DFT results

| Compound | Symmetry | Case | Theory | Remark | Result |
|---|---|---|---|---|---|
| the gas-phase reaction SnH3(OiPr) → SnH4 + Me2CO | - | - | CCSD(T)//PBE0-D3(BJ) | not checked against measurements | ΔH‡ (298 K), one step 209.4 kJ mol⁻¹ |
| yttrium-doped HfO2, monoclinic P21/c polymorph, 12.5% cation-site substitution, 3.12% of O sites vacant as compensation | - | epitaxial constraint: polar phase (001), biaxial strain 0%, orientation of lowest energy for this phase, 1 SQS, Hf28Y4O62 | r2SCAN+rVV10 | not checked against measurements | calculated E_gap (counting any defect levels) 4.21 eV |
| aqueous-phase conversion of [Ru(C6H4O2)(H2O)4]⁺ to [Ru(C6H4O2)(OH)(H2O)3] with release of H⁺ | - | ligand, in any protonation state: catecholate | PBE0-D3(BJ)/SMD//B3LYP-D4 with no outer waters and a literature proton hydration energy | the same calculation in ωB97M-V/SMD missed its lab check; the method's mean absolute error on like measurements is 4.1 log units | acidity constant pK_a at 25 °C 3.9 |
| a Si dangling bond (backed by two O and one Si) near the interface of SiO2 on Si0.75Ge0.25(110) strained to Si | - | 1.4 Å into the amorphous SiO2 from interface 1, total charge 0, reaction: Si-H → bare Si + H in a nearby bond | RPBE | one path at one site in one model; the bonds that change differ from those named; the same calculation in HSE06 missed its lab check | reaction energy ΔE_r (E_FS − E_IS) 2.32 eV |
| Li2PdAl | F-43m, No. 216 | monocrystalline, zero surface specularity, mean over crystallographic orientations | r2SCAN + a Boltzmann size-effect model | not checked against measurements; its bulk resistivity comes from a calculation that missed its lab check | 295 K resistivity of a square nanowire, 5 nm × 5 nm cross-section 23.4 μΩ·cm; 295 K resistivity of a square nanowire, 10 nm × 10 nm cross-section 15.3 μΩ·cm; 295 K resistivity of a square nanowire, 20 nm × 20 nm cross-section 11.3 μΩ·cm; 295 K resistivity of a square nanowire, 50 nm × 50 nm cross-section 8.88 μΩ·cm |
| amorphous ternary oxide containing indium and gallium in a mole ratio of 3 to 1 | - | O atom (bonded to 3 In and 1 Ga; 2.88 Å from the defect) at interstitial H (charge +1; as a hydroxyl; nearest metals In at 2.4 Å, Ga at 2.7 Å, In at 2.7 Å, In at 2.8 Å and In at 2.9 Å) | DFT (r2SCAN) | such values missed their lab check; a learned potential made the glass | ¹⁷O C_Q 1.56 MHz; electric field gradient asymmetry parameter 0.82 |
| hydrogen interstitial (H_i) in amorphous Ga-Zn oxide with Ga:Zn = 1:5 | - | 150-atom supercell, sample 5, E_F at the CBM, referenced to ½H2 | DFT (r2SCAN) | a learned potential made the glass; the activation energy is too high, to judge by measurements | E_form,min + E_mig (long-range), charge +1 0.23 eV |
| the gas-phase dissociative electron attachment e⁻ + SnCl2I → SnClI⁻ + Cl | - | - | B2GP-PLYP-D3(BJ)//ωB97X-D3(BJ) | not checked against measurements | 0 K thermochemical threshold energy 0.18 eV |
| (Be, Ta) co-doped rutile TiO2 with 1 Be and 2 Ta on Ti sites in 16 formula units | - | most stable configuration found, fully relaxed cell, monoclinic Cm, parent rutile axes with a ≤ b, monodomain, constant strain, T = 0 K | r2SCAN+rVV10 with PBEsol's Born charges and ε∞ | this method missed its lab check; the rutile cell is partly reconstructed; the rutile cell can't hold a distortion that may lower it; the cell is polar, so this may be a frozen ferroelectric's response; undoped rutile TiO2 comes out much too soft | minimum principal static relative permittivity 104; middle eigenvalue of ε_static 117; maximum static dielectric eigenvalue ε_max 182 |
| gaseous TaO2F⁺ | - | doublet, cation of: fluorodioxotantalum | ωB97X-D3(BJ) | - | harmonic vibrational frequency of mode 1 of 6 (ascending order) 190 cm⁻¹; harmonic vibrational frequency of mode 2 of 6 (ascending order) 220 cm⁻¹; harmonic vibrational frequency of mode 3 of 6 (ascending order) 252 cm⁻¹; harmonic vibrational frequency of mode 4 of 6 (ascending order) 596 cm⁻¹; harmonic vibrational frequency of mode 5 of 6 (ascending order) 754 cm⁻¹; harmonic vibrational frequency of mode 6 of 6 (ascending order) 1033 cm⁻¹ |
| amorphous In-Ga-Zn oxide (In:Ga:Zn = 2:3:1) | - | O atom (bonded to 1 In and 2 Ga; 2.93 Å from the defect) at interstitial H (charge -1; as H on metal; nearest metals In at 1.8 Å, Ga at 1.8 Å, Zn at 2.8 Å, Ga at 3.0 Å and In at 3.1 Å) | DFT (r2SCAN) | not checked against measurements; a learned potential made the glass; usually not the lowest form at this charge; without the cell's charged background, about 0.2 eV higher per unit of positive charge; with the core hole its sign may differ | initial-state O 1s core-level binding energy shift relative to the O average in the defect-free film -0.07 eV; initial-state oxygen 1s core-electron binding energy minus that of the same atom without the defect -0.12 eV |
| clean ruthenium (0001) surface | - | reaction MoCl5 → MoCl4* + Cl* at a full inhibitor layer of butylphosphonic acid (bound by BuPO3H2 → PC4H10O3* + ½ H2; 5.7 per nm²), less one molecule per cell,, 1.57 nm² supercell, gas pressure 10 Pa | transition-state theory on r2SCAN+rVV10 | not checked against measurements; each molecule is taken to wait as the bound ion; from a constrained structure, not a true saddle; includes a rearrangement of the surface; other bonds change too; the adsorbed precursor is ionized, so this holds only at about one per cell; the inhibitors move aside, over an unknown barrier; the reference layer relaxed to a lower form; the top may be a constrained point on the way into the layer; with estimated vibrations | log₁₀ of the Arrhenius prefactor for the surface reaction starting from the adsorbed state, in s⁻¹, at 400 °C 12.4; log k (base 10, k in s⁻¹) for the surface reaction from the adsorbed state at 400 °C -2.0 |
| amorphous InGaZnO_x (In/Ga/Zn molar ratio 10/1/1) | - | In atom (bonded to 6 O at 2.15 to 2.26 Å), defect-free, melt-quenched sample 1 | HSE06 on r2SCAN geometries | such values missed their lab check, which had only other elements; a learned potential made the glass; the sign means little, as η is near 1 | C_Q(¹¹⁵In) -119 MHz |
| TiN | Fm-3m | Ag migration by the vacancy mechanism, on N's site, paired with a vacancy of N, rich limits set by the pure elements or spontaneous vacancies, ignoring other compounds | PBEsol on r2SCAN geometries | the same calculation in r2SCAN missed its lab check; diffusion in real samples may be far faster | Q with thermal equilibrium vacancies (Ti-rich limit) 3.51 eV; Q with thermal equilibrium vacancies (N-rich limit) 6.05 eV |
| gas-phase dissociative electron attachment e⁻ + AlMe2(NEt2) → AlMe2⁻ + NEt2 | - | - | ωB97M-V//ωB97X-D3(BJ) | not checked against measurements | 0 K thermochemical threshold energy 3.17 eV |
| Hf(OEt)4 adsorbed on amorphous SiO2 with 4.1 Si-CH3 per nm² | - | molecularly adsorbed at 0.34 per nm² | r2SCAN+rVV10 | one small patch, and a learned potential made the glass | closest bonding distance of adsorbate Hf to surface O 2.65 angstrom; largest-magnitude change in Hf-O bond length on adsorption (signed) 0.037 angstrom |
| diamond(100)(2×1) + 4.0 F/nm², adsorbed on the bare symmetric-dimer surface | - | surface unit cell of 1.01 nm² | RPBE//r2SCAN+rVV10 | r2SCAN+rVV10 missed its lab check on level shifts; r2SCAN+rVV10's magnetism here may be an artefact | ΔV_vac relative to the unmodified surface, referenced to the bulk-like potential in the slab interior 0.48 eV |
| Ta(NtBu)(NEt2)3 adsorbed on hydroxylated monoclinic ZrO2(-111), with 4.5 bridging OH per nm² | - | molecularly adsorbed at 0.56 per nm² | RPBE-D3//r2SCAN+rVV10 | not checked against measurements | E_ad (negative values indicate attraction to the surface) -1.53 eV |
| amorphous InGaZnO_x (In/Ga/Zn molar ratio 3/1/2) | - | O atom (neighbours Ga at 1.79 Å (which has 4 O), Zn at 1.94 Å (4 O), Zn at 2.05 Å (4 O)), pristine, quenched model 4, 1 eV broadening, energies calibrated against the measured ZnO peak | LAK with a full core hole on r2SCAN geometries | such values missed their lab check; a learned potential made the glass | O K-edge onset energy (σ = 0.25 Mb) 532.16 eV; O K-edge XAS centroid (528–548 eV) 538.62 eV; E_peak (O K-edge XAS, peak 1 of 3) 534.1 eV; photon energy of O K-edge absorption peak 2 of 3 536.3 eV; O K-edge XANES peak position (peak 3 of 3) 539.3 eV |
| hydroxylated α-Al2O3(0001), with 15.3 bridging OH per nm² | - | surface Al atom (bonded to 5 O; 1.4 Å below the adsorbate-free surface's top heavy atom) beside intact adsorbed WF6, coverage 0.73 per nm² | r2SCAN ΔSCF on r2SCAN+rVV10 geometries | its lab check passed, but had no case like this; its calibration, in a metal, may not carry over; a bond of the surface opens | Al 2p3/2 binding energy (referenced to the vacuum level of the adsorbate-free surface, calibrated to one measured line) 78.01 eV |
| diamond cubic Si | Fd-3m, No. 227 | Al–vacancy pair, charge -2, spin 1/2, about C2h symmetry, nucleus: Si with 4 Si at 2.34 to 2.37 Å, 2.36 Å from the atom with the most spin, mean of 4 alike | hybrid DFT (HSE06) | the isotropic part lacks core polarization | ²⁹Si principal hyperfine coupling constant (smallest in magnitude) -0.17 MHz; ²⁹Si principal hyperfine coupling constant (intermediate in magnitude) -0.69 MHz; largest-magnitude principal value of the ²⁹Si hyperfine tensor -8.60 MHz |
| gaseous Ru(CO)(CNMe) | - | name: carbonyl(methyl isocyanide)ruthenium | r2SCAN-D4//ωB97X-D3(BJ) | not checked against measurements; lacks the spin-orbit correction | VDE of the anion 1.65 eV |
| InGaZnO4 (amorphous, quench rate = 270 K/ps) | - | O atom (bonded to 1 In and 2 Ga; 3.24 Å from the defect) at interstitial H (charge +1; as a hydroxyl; nearest metals Ga at 2.4 Å, Zn at 2.6 Å, Ga at 2.6 Å, In at 2.7 Å and In at 2.7 Å) | DFT (r2SCAN) | not checked against measurements; a learned potential made the glass; without the cell's charged background, about 0.2 eV higher per unit of positive charge; with the core hole its sign may differ | initial-state O 1s core-level binding energy shift relative to the O average in the defect-free film 0.56 eV; initial-state oxygen 1s core-electron binding energy minus that of the same atom without the defect 0.04 eV |
| EtI adsorbed on bare α-MoO3(010) | - | molecularly adsorbed at 0.77 per nm² | r2SCAN+rVV10 | - | adsorbate charge state from Bader charge analysis (net charge, electron gain negative) 0.10 e; shift in the local vacuum level above the surface upon adsorption -0.35 eV |
| the gas-phase ion-pair formation e⁻ + WF5Cl → WF4Cl⁺ + F⁻ + e⁻ | - | - | PBE0-D3(BJ)//ωB97X-D3(BJ) | not checked against measurements | 0 K thermochemical threshold energy 10.18 eV |
| wurtzite-type GaN with beryllium substituted on 25% and hafnium on 25% of the cation sites | - | no applied stress, one SQS realization with cell contents Ga24Be12Hf12N48, uniformly poled (one domain) | r2SCAN+rVV10 | not checked against measurements | elastic constant C11 269 GPa; elastic constant C12 135 GPa; elastic constant C13 119 GPa; elastic constant C33 258 GPa; elastic constant C44 89 GPa |
| clean copper (111) surface | - | reaction Hf(NMe2)4 → C8H23HfN4* + H* (by C-H scission; Hf(NMe2)4 = tetrakis(dimethylamido)hafnium) at a full inhibitor layer of acetic acid (bound by AcOH → C2H3O2* + ½ H2; 6.7 per nm²), 1.48 nm² supercell, gas pressure 10 Pa | transition-state theory on rev-vdW-DF2//r2SCAN+rVV10 | not checked against measurements; assumes that the H is carried off; the inhibitors move aside, over an unknown barrier; with estimated vibrations | lg(r_net / s⁻¹) per site, competing pathways excluded, T = 150 °C -16.9; lg(r_net / s⁻¹) per site, competing pathways excluded, T = 250 °C -14.7; lg(r_net / s⁻¹) per site, competing pathways excluded, T = 350 °C -13.2 |
| SiMe3(OMe) adsorbed on fluorinated monoclinic HfO2(-111), with 18.3 F per nm² | - | molecularly adsorbed at 0.76 per nm² | ωB97M-V//r2SCAN+rVV10 | not checked against measurements; the surface is metastable, as it has a lower form; a bond of the surface opens | E_ad (negative values indicate attraction to the surface) -1.34 eV |
| bilayer of α-In2Se3-type In2S3 (fourfold side up) on α-In2Se3-type In2S3 (fourfold side down) in AbBcA CaBbC stacking | - | stacking sequence read from the bottom up, capital letters denote anions | r2SCAN+rVV10 | not checked against measurements | valence band maximum with respect to the top-side vacuum level, at 0.36 of the Γ→K distance -5.698 eV; fraction of the VBM probability density in layer 1 from the bottom 50 %; fraction of the VBM probability density in layer 2 from the bottom 50 %; vacuum-aligned CBM at the Gamma point (top-side vacuum reference) -4.238 eV; CBM weight on layer 1 from the bottom 50 %; CBM weight on layer 2 from the bottom 50 % |
| wurtzite Al0.75Sc0.25N doped with 8.33% B on the cation sites | - | (0001) film, in-plane biaxial strain +3%, a single quasi-random Al32Sc12B4N48 configuration, best (lowest) unconstrained path found for reversing P in 48 f.u. | HSE06 on r2SCAN+rVV10 geometries | not checked against measurements | ferroelectric switching barrier 44.5 meV per formula unit |
| the aqueous cleavage of the Si-O bond of Si(OH)F2-OSiH3 (a cluster model of SiO2) by HF2⁻ | - | 3 further explicit waters, etchant at 1 mol/L, an alternative to the lowest path found, associative path | DLPNO-CCSD(T)/CBS//B3LYP-D4 plus ωB97M-V/SMD solvation | this method missed its lab check | activation free energy at 25 °C (largest rise from the reactants or any earlier minimum) 43.3 kJ mol⁻¹ |
| bare Mo(110) | - | C atom (bonded to H, 2 C and Mo; one of 6 alike) of intact adsorbed Mo(C6H6)2, coverage 0.89 per nm² | PBEsol ΔSCF on r2SCAN+rVV10 geometries | not checked against measurements; partly dissociated, with a bond stretched by over 18%; at best metastable, as a reacted form is lower | core-level C 1s binding-energy shift (relative to C bonded to H, 2 C and Mo in gaseous Mo(C6H6)2, after adding the adsorbate-free surface's work function) -0.64 eV |